{"compound": "ZrAu2Al", "space_group": "P63/mmc, No. 194", "method": "SOGGA", "remark": "without LO-TO splitting", "highest Γ-point phonon frequency [cm-1]": 297}
{"compound": "AuH4WNTe4", "space_group": "I-4, No. 82", "method": "MACE-MPA-0+D3(BJ) (machine-learned potential)", "heat of formation [eV/atom]": -0.14}
{"compound": "TaMo2Si3C6", "space_group": "P3m1, No. 156", "method": "PET-OMat-S (machine-learned potential)", "heat of formation [eV/atom]": 0.16}
{"compound": "AgTaNbSb3", "space_group": "I212121, No. 24", "method": "PET-OMat-S (machine-learned potential)", "lowest zone-centre optic mode frequency (negative when imaginary) [cm-1]": 61.82}
{"compound": "β-magnesium pyrophosphate", "method": "GGA-PBEsol", "heat of formation [eV/atom]": -2.65}
{"compound": "bismuth ferrite", "space_group": "P4mm, No. 99", "system": "uniaxial strain ε = -1.5% along [100]", "method": "r2SCAN+rVV10", "maximum atom-resolved spin moment [μB]": 3.933, "E_strained − E_unstrained [meV/atom]": 1.451, "applied uniaxial stress (σ > 0 for tension) [GPa]": -2.302, "measured": "unstrained BiFeO3 (R3c): ordered moment 3.75 μB (for Fe)"}
{"compound": "GaSc2InN4", "space_group": "P2/m, No. 10", "method": "GGA-PBEsol", "theoretical band gap Eg [eV]": 1.53}
{"compound": "Sn4Si7C", "space_group": "Pm, No. 6", "system": "biaxially strained by +2% in the (010) plane", "method": "r²SCAN", "lattice parameter along the a axis [Å]": 7.110, "unit-cell edge length b [Å]": 3.930, "c [Å]": 9.895, "density [g/cm3]": 4.105, "average distance from each atom to its closest neighbor [Å]": 2.343, "shortest C nearest-neighbour distance [Å]": 1.942}
{"compound": "SrMoS4", "space_group": "I41/amd, No. 141", "system": "biaxially strained by +4.5% in the (001) plane", "method": "GGA-PBEsol", "conduction-band effective mass [mₑ]": 0.58}
{"compound": "yttrium oxide", "space_group": "R-3c, No. 167", "method": "DFT-LDA", "remark": "doubtful: it includes the strain energy of another functional's geometry", "heat of formation [eV/atom]": -3.88, "measured": "Y2O3 (cubic, Ia-3): formation enthalpy -455.4 kcal/mol, or -3.95 eV/atom (298 K)"}
{"compound": "MgCuP", "space_group": "P4/nmm, No. 129", "method": "GGA-PBEsol", "remark": "without LO-TO splitting", "highest Γ-point phonon frequency [cm-1]": 343}
{"compound": "La3GeS2", "space_group": "C2/c, No. 15", "method": "GGA-PBEsol", "mean density of states in a window of roughly ±0.4 eV centred on EF [states/eV per atom]": 0.377}